Relaxed structures from a DFT study of Ru substituting for Si at the Σ9 (221)[1-10] symmetric tilt grain boundary in fluorite CoSi2

They can include metastable forms and reference structures, such as a clean host or a free molecule. Learned potentials proposed many of the starting structures, and made any amorphous part.

A slab (84 Co, 1 Ru and 167 Si atoms), relaxed in r2SCAN with the first 42 atoms held:
252
Lattice="11.276 0 0 0 11.276 0 0 0 37.57" pbc="T T F"
Si 0.838 6.887 16.794
Si 4.597 6.887 16.794
Si 8.356 6.887 16.794
Si 2.748 1.218 16.913
Si 6.507 1.218 16.913
Si 10.266 1.218 16.913
Co 0.875 2.453 17.428
Co 4.633 2.453 17.428
Co 8.392 2.453 17.428
Si 2.754 3.601 17.701
Si 6.513 3.601 17.701
Si 10.271 3.601 17.701
Si 0.875 9.292 17.97
Si 4.634 9.292 17.97
Si 8.392 9.292 17.97
Co 2.731 10.625 18.199
Co 6.49 10.625 18.199
Co 10.249 10.625 18.199
Si 0.838 0.519 18.541
Si 4.596 0.519 18.541
Si 8.355 0.519 18.541
Si 1.045 6.157 19.025
Si 4.804 6.157 19.025
Si 8.562 6.157 19.025
Co 2.91 4.987 19.367
Co 6.669 4.987 19.367
Co 10.427 4.987 19.367
Si 1.008 3.654 19.596
Si 4.766 3.654 19.596
Si 8.525 3.654 19.596
Si 2.888 9.239 19.865
Si 6.646 9.239 19.865
Si 10.405 9.239 19.865
Co 1.008 8.091 20.138
Co 4.767 8.091 20.138
Co 8.525 8.091 20.138
Si 2.893 6.856 20.653
Si 6.652 6.856 20.653
Si 10.41 6.856 20.653
Si 1.044 1.249 20.772
Si 4.803 1.249 20.772
Si 8.562 1.249 20.772
Si 2.741 4.996 6.495
Si 6.503 4.972 6.475
Si 10.266 4.996 6.495
Co 0.865 6.273 6.815
Co 4.658 6.292 6.785
Co 8.346 6.29 6.786
Si 2.825 7.475 7.171
Si 10.179 7.474 7.168
Si 6.503 7.52 7.297
Si 0.865 1.95 7.404
Si 4.622 1.92 7.375
Si 8.383 1.919 7.375
Ru 0.862 8.785 7.638
Co 2.753 3.135 7.71
Co 6.502 3.112 7.695
Co 10.251 3.134 7.71
Si 0.864 4.397 8.101
Si 4.633 4.408 8.098
Si 8.371 4.407 8.099
Si 6.501 10.015 8.143
Si 2.817 10.118 8.068
Si 10.187 10.121 8.062
Co 4.643 11.248 8.528
Co 8.36 11.247 8.528
Co 0.864 11.266 8.526
Si 2.746 1.248 9.011
Si 6.502 1.244 9.018
Si 10.258 1.247 9.011
Si 0.867 6.81 9.044
Si 4.62 6.902 8.988
Si 8.387 6.901 8.988
Co 10.284 8.15 9.427
Co 2.722 8.15 9.428
Co 6.503 8.127 9.488
Si 2.75 3.763 9.9
Si 6.503 3.764 9.889
Si 10.256 3.763 9.9
Si 4.622 9.381 9.884
Si 8.382 9.38 9.885
Si 0.865 9.418 9.972
Co 0.864 5.001 10.346
Co 4.621 5.026 10.323
Co 8.384 5.026 10.323
Si 0.863 0.635 10.742
Si 4.629 0.615 10.746
Si 8.373 0.615 10.746
Si 2.749 6.275 10.784
Si 6.501 6.255 10.799
Si 10.252 6.276 10.784
Co 2.747 1.874 11.213
Co 6.5 1.883 11.218
Co 10.253 1.873 11.212
Si 0.86 3.119 11.669
Si 4.62 3.139 11.659
Si 8.377 3.138 11.659
Si 2.748 8.755 11.662
Si 6.499 8.757 11.688
Si 10.249 8.755 11.661
Co 0.86 10.032 12.112
Co 4.617 10.013 12.094
Co 8.38 10.014 12.094
Si 4.619 5.64 12.549
Si 8.376 5.64 12.549
Si 2.748 11.27 12.522
Si 6.498 11.266 12.518
Si 10.248 11.269 12.523
Si 0.86 5.639 12.556
Co 2.738 6.888 13.013
Co 6.497 6.881 13.027
Co 10.255 6.888 13.012
Si 2.74 2.519 13.419
Si 6.496 2.521 13.42
Si 10.253 2.519 13.418
Si 4.617 8.149 13.438
Si 8.373 8.149 13.437
Si 0.857 8.154 13.438
Co 0.857 3.772 13.891
Co 4.614 3.775 13.89
Co 8.375 3.775 13.89
Si 0.859 10.636 14.322
Si 4.617 10.633 14.308
Si 8.377 10.634 14.307
Si 2.733 5.021 14.364
Si 6.493 5.016 14.37
Si 10.252 5.021 14.362
Co 2.737 0.623 14.719
Co 6.497 0.623 14.717
Co 10.257 0.623 14.72
Si 0.859 1.86 15.171
Si 4.617 1.858 15.167
Si 8.376 1.858 15.167
Si 2.727 7.502 15.207
Si 6.485 7.502 15.214
Si 10.244 7.502 15.206
Co 0.852 8.761 15.684
Co 4.611 8.761 15.685
Co 8.369 8.762 15.684
Si 2.734 10.012 16.05
Si 6.492 10.013 16.049
Si 0.854 4.341 16.062
Si 4.613 4.34 16.063
Si 8.372 4.341 16.062
Si 10.25 10.011 16.051
Co 2.723 5.631 16.668
Co 6.481 5.631 16.673
Co 10.239 5.63 16.667
Co 2.921 11.267 20.89
Co 6.68 11.266 20.902
Co 10.439 11.266 20.904
Si 2.909 4.378 21.519
Si 6.671 4.379 21.518
Si 10.424 4.38 21.518
Si 1.032 9.975 21.507
Si 4.789 9.976 21.507
Si 8.549 9.976 21.509
Co 1.028 3.127 21.877
Co 4.795 3.127 21.876
Co 8.55 3.123 21.883
Si 2.918 1.868 22.34
Si 6.677 1.864 22.355
Si 10.435 1.864 22.356
Si 1.026 7.497 22.398
Si 4.786 7.497 22.398
Si 8.544 7.499 22.4
Co 2.907 6.265 22.851
Co 6.667 6.265 22.851
Co 10.423 6.265 22.851
Si 1.029 5 23.249
Si 4.788 5 23.249
Si 2.914 10.654 23.194
Si 6.672 10.653 23.203
Si 10.432 10.652 23.203
Si 8.547 4.997 23.257
Co 1.037 9.405 23.682
Co 4.793 9.404 23.681
Co 8.553 9.408 23.683
Si 1.036 2.519 24.123
Si 4.797 2.519 24.122
Si 8.554 2.514 24.131
Si 2.915 8.149 24.166
Si 6.675 8.154 24.163
Si 10.43 8.154 24.163
Co 6.673 1.245 24.547
Co 10.436 1.245 24.548
Co 2.917 1.254 24.517
Si 1.045 0.003 25.003
Si 4.79 0.003 25.003
Si 8.555 -0.001 25.017
Si 2.916 5.645 25.055
Si 6.68 5.641 25.053
Si 10.428 5.641 25.053
Co 1.033 4.393 25.459
Co 4.801 4.393 25.459
Co 8.556 4.383 25.47
Si 2.918 3.131 25.86
Si 6.676 3.13 25.875
Si 10.437 3.13 25.875
Si 1.038 8.767 25.912
Si 4.799 8.766 25.91
Si 8.556 8.773 25.91
Co 2.92 7.522 26.394
Co 6.68 7.518 26.382
Co 10.435 7.519 26.381
Si 2.921 0.629 26.729
Si 6.679 0.622 26.77
Si 10.439 0.622 26.771
Si 8.558 6.25 26.83
Si 1.042 6.259 26.825
Si 4.797 6.259 26.825
Co 1.048 10.662 27.222
Co 4.796 10.661 27.22
Co 8.56 10.658 27.248
Si 1.052 3.766 27.666
Si 4.793 3.766 27.666
Si 8.559 3.752 27.679
Si 2.923 9.422 27.683
Si 6.67 9.416 27.68
Si 10.453 9.416 27.68
Co 2.923 2.5 28.053
Co 6.671 2.505 28.09
Co 10.451 2.506 28.091
Si 1.062 1.264 28.535
Si 4.785 1.263 28.535
Si 8.561 1.272 28.548
Si 2.922 6.924 28.609
Si 6.68 6.875 28.582
Si 10.44 6.875 28.581
Co 1.062 5.615 29.037
Co 4.783 5.614 29.037
Co 8.56 5.603 29.052
Si 2.923 4.366 29.428
Si 6.665 4.405 29.398
Si 10.457 4.407 29.396
Si 1.043 10.063 29.444
Si 4.803 10.063 29.442
Si 8.56 10.061 29.473
Co 2.923 8.841 29.885
Co 6.688 8.782 29.877
Co 10.433 8.783 29.876
Si 8.562 7.548 30.207
Si 1.037 7.557 30.167
Si 4.81 7.555 30.167
Si 6.64 1.833 30.257
Si 10.481 1.831 30.256
Si 2.924 1.92 30.266
Co 1.066 0.669 30.7
Co 4.779 0.666 30.699
Co 8.561 0.7 30.743
Si 6.696 10.707 31.034
Si 10.427 10.706 31.033

A slab (84 Co and 168 Si atoms), relaxed in r2SCAN with the first 42 atoms held:
252
Lattice="11.276 0 0 0 11.276 0 0 0 37.57" pbc="T T F"
Si 0.838 6.887 16.794
Si 4.597 6.887 16.794
Si 8.356 6.887 16.794
Si 2.748 1.218 16.913
Si 6.507 1.218 16.913
Si 10.266 1.218 16.913
Co 0.875 2.453 17.428
Co 4.633 2.453 17.428
Co 8.392 2.453 17.428
Si 2.754 3.601 17.701
Si 6.513 3.601 17.701
Si 10.271 3.601 17.701
Si 0.875 9.292 17.97
Si 4.634 9.292 17.97
Si 8.392 9.292 17.97
Co 2.731 10.625 18.199
Co 6.49 10.625 18.199
Co 10.249 10.625 18.199
Si 0.838 0.519 18.541
Si 4.596 0.519 18.541
Si 8.355 0.519 18.541
Si 1.045 6.157 19.025
Si 4.804 6.157 19.025
Si 8.562 6.157 19.025
Co 2.91 4.987 19.367
Co 6.669 4.987 19.367
Co 10.427 4.987 19.367
Si 1.008 3.654 19.596
Si 4.766 3.654 19.596
Si 8.525 3.654 19.596
Si 2.888 9.239 19.865
Si 6.646 9.239 19.865
Si 10.405 9.239 19.865
Co 1.008 8.091 20.138
Co 4.767 8.091 20.138
Co 8.525 8.091 20.138
Si 2.893 6.856 20.653
Si 6.652 6.856 20.653
Si 10.41 6.856 20.653
Si 1.044 1.249 20.772
Si 4.803 1.249 20.772
Si 8.562 1.249 20.772
Si 6.623 5.037 6.49
Si 2.797 5.213 6.58
Si 10.426 5.252 6.57
Co 4.799 6.351 6.772
Co 8.447 6.36 6.842
Si 3.129 7.745 6.978
Co 1.033 6.741 7.076
Si 1.087 9.045 7.089
Si 0.951 1.934 7.347
Si 6.603 7.581 7.324
Si 4.678 2.003 7.374
Si 8.483 1.986 7.372
Si 10.184 7.656 7.365
Co 2.779 3.229 7.688
Co 6.583 3.164 7.685
Co 10.395 3.234 7.678
Si 3.063 10.098 7.914
Si 0.947 4.55 8.131
Si 4.708 4.463 8.082
Si 8.464 4.451 8.111
Si 10.175 9.977 8.159
Si 6.575 10.052 8.162
Co 0.962 11.028 8.309
Co 4.732 0.048 8.502
Co 8.437 0.031 8.536
Si 2.776 1.241 8.924
Si 10.365 1.241 8.907
Si 6.575 1.296 9.009
Si 4.63 6.921 8.985
Si 8.349 6.898 9.066
Si 0.74 6.912 9.243
Co 2.641 8.174 9.259
Co 6.469 8.169 9.504
Co 10.168 8.15 9.625
Si 2.754 3.78 9.904
Si 6.508 3.776 9.893
Si 10.283 3.772 9.9
Si 4.598 9.417 9.857
Si 8.326 9.444 9.931
Si 0.78 9.387 9.956
Co 4.621 5.049 10.309
Co 8.386 5.004 10.349
Co 0.874 5.014 10.389
Si 0.896 0.578 10.659
Si 4.648 0.628 10.729
Si 8.391 0.628 10.758
Si 2.754 6.301 10.752
Si 6.507 6.267 10.801
Si 10.23 6.231 10.869
Co 2.741 1.845 11.144
Co 10.309 1.837 11.133
Co 6.513 1.889 11.215
Si 4.617 3.139 11.633
Si 8.418 3.11 11.65
Si 2.73 8.763 11.587
Si 0.881 3.114 11.661
Si 6.494 8.771 11.712
Si 10.24 8.784 11.782
Co 0.873 10.036 12.094
Co 4.593 10.014 12.063
Co 8.366 10.044 12.132
Si 2.743 0.003 12.518
Si 6.473 0.001 12.519
Si 10.265 0.005 12.526
Si 4.618 5.642 12.543
Si 0.859 5.643 12.591
Si 8.372 5.636 12.573
Co 2.74 6.908 12.977
Co 6.494 6.883 13.03
Co 10.254 6.886 13.065
Si 2.742 2.505 13.378
Si 6.497 2.518 13.418
Si 10.268 2.498 13.376
Si 0.865 8.165 13.444
Si 4.611 8.161 13.432
Si 8.364 8.155 13.458
Co 0.861 3.758 13.886
Co 4.609 3.77 13.869
Co 8.387 3.754 13.879
Si 2.734 5.027 14.343
Si 0.863 10.638 14.308
Si 4.614 10.632 14.291
Si 8.373 10.643 14.335
Si 6.495 5.005 14.359
Si 10.257 5.005 14.377
Co 2.741 0.629 14.714
Co 6.489 0.625 14.719
Co 10.256 0.628 14.719
Si 0.862 1.856 15.171
Si 4.613 1.863 15.164
Si 8.376 1.855 15.17
Si 2.728 7.503 15.192
Si 6.482 7.501 15.217
Si 10.243 7.507 15.238
Co 0.855 8.765 15.687
Co 4.61 8.764 15.68
Co 8.365 8.767 15.695
Si 2.736 10.018 16.045
Si 6.486 10.016 16.05
Si 10.253 10.017 16.049
Si 0.858 4.335 16.058
Si 4.612 4.337 16.05
Si 8.375 4.334 16.056
Co 2.723 5.628 16.647
Co 6.484 5.624 16.66
Co 10.239 5.628 16.675
Co 2.922 11.267 20.893
Co 6.68 11.267 20.902
Co 10.437 11.266 20.904
Si 2.908 4.379 21.52
Si 6.671 4.38 21.518
Si 10.423 4.381 21.518
Si 1.032 9.976 21.507
Si 4.79 9.976 21.507
Si 8.548 9.976 21.509
Co 1.028 3.128 21.878
Co 4.795 3.127 21.877
Co 8.55 3.124 21.883
Si 2.918 1.869 22.34
Si 6.677 1.865 22.355
Si 10.435 1.865 22.355
Si 1.026 7.499 22.399
Si 4.786 7.498 22.398
Si 8.544 7.501 22.401
Co 2.907 6.266 22.851
Co 6.667 6.266 22.851
Co 10.423 6.267 22.851
Si 1.029 5.001 23.249
Si 4.788 5.001 23.249
Si 2.914 10.655 23.195
Si 6.672 10.654 23.203
Si 10.431 10.654 23.204
Si 8.547 4.998 23.257
Co 1.036 9.406 23.682
Co 4.793 9.406 23.681
Co 8.552 9.41 23.683
Si 1.036 2.522 24.124
Si 4.797 2.522 24.122
Si 8.554 2.516 24.131
Si 2.914 8.151 24.166
Si 6.674 8.155 24.163
Si 10.43 8.155 24.163
Co 6.673 1.248 24.547
Co 10.435 1.248 24.548
Co 2.917 1.256 24.517
Si 1.044 0.005 25.003
Si 4.789 0.005 25.003
Si 8.554 0.001 25.017
Si 2.916 5.648 25.056
Si 6.68 5.643 25.053
Si 10.428 5.644 25.054
Co 1.033 4.396 25.46
Co 4.8 4.396 25.459
Co 8.555 4.385 25.47
Si 2.917 3.133 25.861
Si 6.676 3.132 25.875
Si 10.436 3.132 25.875
Si 1.037 8.77 25.912
Si 4.799 8.769 25.911
Si 8.556 8.775 25.91
Co 2.919 7.526 26.395
Co 6.679 7.521 26.382
Co 10.434 7.522 26.382
Si 2.92 0.632 26.729
Si 6.678 0.625 26.77
Si 10.438 0.625 26.771
Si 1.042 6.262 26.826
Si 4.797 6.261 26.826
Si 8.558 6.253 26.829
Co 1.048 10.665 27.222
Co 4.796 10.664 27.22
Co 8.559 10.661 27.249
Si 1.051 3.769 27.667
Si 4.792 3.769 27.666
Si 8.559 3.755 27.679
Si 2.922 9.425 27.684
Si 6.669 9.418 27.681
Si 10.452 9.419 27.68
Co 2.923 2.503 28.056
Co 6.671 2.508 28.09
Co 10.45 2.509 28.091
Si 1.061 1.266 28.537
Si 4.785 1.266 28.536
Si 8.561 1.275 28.548
Si 2.922 6.927 28.609
Si 6.679 6.878 28.582
Si 10.44 6.878 28.582
Co 1.061 5.618 29.037
Co 4.782 5.616 29.037
Co 8.559 5.606 29.051
Si 2.922 4.369 29.429
Si 6.664 4.409 29.399
Si 10.456 4.411 29.397
Si 1.042 10.067 29.445
Si 4.802 10.067 29.442
Si 8.56 10.064 29.474
Co 2.923 8.844 29.886
Co 6.687 8.785 29.877
Co 10.433 8.786 29.876
Si 1.037 7.559 30.168
Si 4.81 7.558 30.167
Si 8.561 7.551 30.207
Si 6.641 1.837 30.257
Si 10.479 1.835 30.256
Si 2.923 1.92 30.267
Co 1.063 0.674 30.703
Co 4.781 0.671 30.701
Co 8.56 0.703 30.744
Si 6.696 10.709 31.035
Si 10.425 10.709 31.034

A slab (84 Co, 1 Ru and 167 Si atoms), relaxed in r2SCAN with the first 42 atoms held:
252
Lattice="11.276 0 0 0 11.276 0 0 0 37.57" pbc="T T F"
Si 0.838 6.887 16.794
Si 4.597 6.887 16.794
Si 8.356 6.887 16.794
Si 2.748 1.218 16.913
Si 6.507 1.218 16.913
Si 10.266 1.218 16.913
Co 0.875 2.453 17.428
Co 4.633 2.453 17.428
Co 8.392 2.453 17.428
Si 2.754 3.601 17.701
Si 6.513 3.601 17.701
Si 10.271 3.601 17.701
Si 0.875 9.292 17.97
Si 4.634 9.292 17.97
Si 8.392 9.292 17.97
Co 2.731 10.625 18.199
Co 6.49 10.625 18.199
Co 10.249 10.625 18.199
Si 0.838 0.519 18.541
Si 4.596 0.519 18.541
Si 8.355 0.519 18.541
Si 1.045 6.157 19.025
Si 4.804 6.157 19.025
Si 8.562 6.157 19.025
Co 2.91 4.987 19.367
Co 6.669 4.987 19.367
Co 10.427 4.987 19.367
Si 1.008 3.654 19.596
Si 4.766 3.654 19.596
Si 8.525 3.654 19.596
Si 2.888 9.239 19.865
Si 6.646 9.239 19.865
Si 10.405 9.239 19.865
Co 1.008 8.091 20.138
Co 4.767 8.091 20.138
Co 8.525 8.091 20.138
Si 2.893 6.856 20.653
Si 6.652 6.856 20.653
Si 10.41 6.856 20.653
Si 1.044 1.249 20.772
Si 4.803 1.249 20.772
Si 8.562 1.249 20.772
Si 2.747 5.021 6.49
Si 6.506 5.021 6.49
Si 10.264 5.021 6.49
Co 0.867 6.325 6.802
Co 4.626 6.325 6.802
Co 8.384 6.325 6.802
Si 2.747 7.512 7.315
Si 6.506 7.512 7.315
Si 10.264 7.512 7.315
Si 0.867 1.929 7.372
Si 4.626 1.929 7.373
Si 8.384 1.929 7.373
Co 2.746 3.147 7.7
Co 6.504 3.147 7.701
Co 10.263 3.147 7.7
Si 0.866 4.423 8.097
Si 4.625 4.423 8.097
Si 8.384 4.423 8.097
Si 2.746 10.043 8.155
Si 6.504 10.043 8.155
Si 10.263 10.043 8.155
Co 0.866 11.245 8.526
Co 4.624 11.245 8.526
Co 8.383 11.245 8.526
Si 2.745 1.248 8.993
Si 6.504 1.248 8.993
Si 10.263 1.248 8.993
Si 0.868 6.906 9.006
Si 4.627 6.906 9.006
Si 8.386 6.906 9.006
Co 2.747 8.145 9.486
Co 6.506 8.145 9.486
Co 10.265 8.145 9.486
Si 2.745 3.775 9.893
Si 6.504 3.775 9.893
Si 10.262 3.775 9.893
Si 0.867 9.396 9.897
Si 4.625 9.396 9.897
Si 8.384 9.396 9.897
Co 0.865 5.029 10.328
Co 4.624 5.029 10.329
Co 8.382 5.029 10.329
Si 0.863 0.618 10.74
Si 4.622 0.618 10.74
Si 8.381 0.618 10.74
Si 2.743 6.262 10.802
Si 6.502 6.262 10.802
Si 10.261 6.262 10.802
Co 2.741 1.878 11.198
Co 6.5 1.878 11.198
Co 10.259 1.878 11.197
Si 0.861 3.135 11.652
Si 4.62 3.135 11.652
Si 8.378 3.135 11.652
Si 2.74 8.768 11.697
Si 6.499 8.768 11.697
Si 10.258 8.768 11.697
Co 0.861 10.027 12.104
Co 4.62 10.027 12.105
Co 8.379 10.027 12.104
Si 2.74 0 12.517
Si 6.499 0 12.517
Si 10.258 0 12.517
Si 0.86 5.64 12.553
Si 4.619 5.64 12.553
Si 8.377 5.64 12.553
Co 2.738 6.885 13.025
Co 6.497 6.885 13.025
Co 10.256 6.885 13.025
Si 2.738 2.518 13.409
Si 6.496 2.518 13.409
Si 10.255 2.518 13.409
Si 0.857 8.153 13.439
Si 4.616 8.154 13.439
Si 8.374 8.153 13.439
Co 0.856 3.771 13.885
Co 4.615 3.771 13.886
Co 8.374 3.771 13.886
Si 0.859 10.637 14.316
Si 4.617 10.637 14.316
Si 8.376 10.637 14.315
Si 2.734 5.016 14.365
Si 6.492 5.016 14.365
Si 10.251 5.016 14.365
Co 2.738 0.626 14.717
Co 6.497 0.626 14.717
Co 10.255 0.626 14.717
Si 0.858 1.86 15.167
Si 4.616 1.86 15.167
Si 8.375 1.86 15.167
Si 2.726 7.503 15.213
Si 6.485 7.503 15.214
Si 10.244 7.503 15.213
Co 0.851 8.762 15.685
Co 4.61 8.762 15.686
Co 8.369 8.762 15.685
Si 2.732 10.015 16.049
Si 6.491 10.015 16.049
Si 10.25 10.015 16.049
Si 0.854 4.339 16.06
Si 4.613 4.339 16.06
Si 8.371 4.339 16.059
Co 2.722 5.629 16.666
Co 6.481 5.629 16.668
Co 10.239 5.629 16.667
Co 2.924 11.268 20.894
Co 6.68 11.265 20.901
Co 10.437 11.268 20.894
Si 2.91 4.382 21.519
Si 6.669 4.38 21.519
Si 10.428 4.383 21.519
Si 1.032 9.981 21.495
Si 4.792 9.974 21.513
Si 8.547 9.974 21.513
Co 1.033 3.127 21.872
Co 4.792 3.129 21.881
Co 8.552 3.129 21.881
Si 2.92 1.866 22.347
Si 6.677 1.867 22.342
Si 10.435 1.865 22.348
Si 1.028 7.498 22.396
Si 4.788 7.498 22.398
Si 8.543 7.499 22.397
Co 2.909 6.267 22.857
Co 6.666 6.266 22.856
Co 10.424 6.268 22.858
Si 1.03 4.995 23.248
Si 2.917 10.648 23.191
Si 10.428 10.648 23.192
Si 6.672 10.651 23.205
Si 4.79 5 23.258
Si 8.545 5 23.258
Co 1.035 9.411 23.664
Co 4.793 9.4 23.694
Co 8.553 9.4 23.694
Si 1.036 2.5 24.106
Si 4.791 2.522 24.129
Si 8.558 2.522 24.129
Si 2.92 8.145 24.176
Si 6.673 8.145 24.177
Si 10.424 8.145 24.178
Co 2.914 1.236 24.532
Co 10.436 1.236 24.533
Co 6.675 1.257 24.523
Si 1.038 0.003 25.031
Si 4.804 0.007 25.014
Si 8.546 0.007 25.014
Si 6.673 5.645 25.056
Si 2.92 5.653 25.058
Si 10.427 5.654 25.058
Co 1.037 4.357 25.448
Co 4.788 4.404 25.48
Co 8.561 4.405 25.48
Si 1.037 8.802 25.832
Si 2.922 3.124 25.858
Si 6.676 3.144 25.851
Si 10.431 3.124 25.858
Si 4.806 8.771 25.923
Si 8.544 8.771 25.923
Co 2.903 7.53 26.416
Co 6.677 7.502 26.408
Co 10.45 7.53 26.417
Si 6.677 0.669 26.748
Si 2.912 0.623 26.751
Si 10.442 0.623 26.751
Si 1.039 6.163 26.754
Si 4.787 6.258 26.861
Si 8.567 6.258 26.863
Co 4.836 10.694 27.248
Co 8.519 10.695 27.247
Co 1.04 10.631 27.265
Si 3.023 9.492 27.647
Si 10.333 9.493 27.647
Si 1.04 3.757 27.689
Si 4.786 3.771 27.693
Si 8.57 3.77 27.694
Si 6.679 9.413 27.681
Co 2.911 2.482 28.043
Co 6.679 2.539 28.042
Co 10.447 2.482 28.043
Ru 1.038 8.142 28.215
Si 1.041 1.262 28.584
Si 4.811 1.299 28.569
Si 8.547 1.299 28.569
Si 6.678 6.889 28.624
Si 2.995 6.834 28.681
Si 10.362 6.832 28.683
Co 1.04 5.6 28.994
Co 4.809 5.602 29.108
Co 8.547 5.603 29.109
Si 2.91 4.326 29.428
Si 10.446 4.325 29.431
Si 6.679 4.367 29.498
Si 4.807 10.103 29.487
Si 8.549 10.104 29.487
Si 1.041 10.167 29.588
Co 6.678 8.833 29.882
Co 2.941 8.864 29.859
Co 10.415 8.865 29.858
Si 4.832 7.63 30.209
Si 8.524 7.63 30.209
Si 2.932 1.973 30.276
Si 6.678 1.993 30.257
Si 10.426 1.974 30.276
Co 1.04 0.74 30.829
Co 4.82 0.741 30.773
Co 8.537 0.741 30.772
Si 6.679 10.721 31.078
Si 2.976 10.77 31.083
Si 10.381 10.77 31.083
